At the HSE06 hybrid DFT level, a (001) slab of orthorhombic IrTaSi (space group Pnma, #62) (10.9-Å-thick slab) shows a calculated band gap E$_g$ of 0.00 eV.
According to HISS, a (010) slab of orthorhombic Zn$_2$MgSrF$_8$ (space group Cmmm, #65) (10.6-Å-thick slab) has a calculated band gap E$_g$ of 7.66 eV.
According to MGGAC, a (001) slab of tetragonal TaBa$_2$O$_4$ (space group I4/mmm, #139) (13.3-Å-thick slab) has a calculated band gap E$_g$ of 0.00 eV.
According to HSE06 hybrid DFT, tetragonal InPd$_7$ (space group I4/mmm, #139) has a calculated band gap E$_g$ of 0.00 eV.
At the HISS level, a (010) slab of orthorhombic GdSi (space group Pnma, #62) (5.8-Å-thick slab) shows a calculated band gap E$_g$ of 0.00 eV.
According to HISS, a (001) slab of orthorhombic PtY$_3$ (space group Pnma, #62) (6.4-Å-thick slab) has a calculated band gap E$_g$ of 0.00 eV.
According to DFT (PBEsol), a (100) slab of tetragonal InCuAuPt (space group I$\bar{4}$m2, #119) (4.0-Å-thick slab) has a calculated band gap E$_g$ of 0.00 eV.
According to optB88-vdW, a thin film exposing the (10$\bar{1}$0) face of Nb$_3$Ti$_3$GeSi$_2$ (around 12 Å in thickness, indices relative to the ordered structure's axes) has a calculated band gap E$_g$ of 0.00 eV.
According to GW (G₀W₀@PBE), monoclinic Tl$_3$AsSeS$_2$ (space group Cm, #8) has a calculated band gap E$_g$ of 1.51 eV.
At the HSE06+D3(BJ) level, trigonal AsSCl (space group P3m1, #156) shows a calculated band gap E$_g$ of 2.00 eV.
At the vdW-DF-cx level, a (110) slab of monoclinic Au (space group C2/m, #12) (9.9-Å-thick slab) shows a calculated band gap E$_g$ of 0.00 eV. In the lab, bulk Au (phase not stated) shows a band gap of 0 eV (a metal, no gap).
At the HSE06 hybrid DFT level, monoclinic AcHO$_2$ (space group P2$_1$, #4) shows a calculated band gap E$_g$ of 4.99 eV.